Calculated properties

According to r2SCAN meta-GGA, the (010) surface of PdAu2Sn4 (C2/m) (6.3 Å film) has a work function of 4.43 eV.
At the HSE06 hybrid DFT level, a (110) slab of TiVO4 (~14 Å thick ({112} of the parent tetragonal lattice), outermost O replaced by S) shows a work function of 5.98 eV.
At the DFT (PBEsol) level, Nb5V(110) surface (C2/m) (6.1 Å slab) shows a work function of 3.64 eV.
At the DFT-LDA level, the (110) surface of Zr4N (Cmce) (5.6 Å film) shows a work function of 3.01 eV.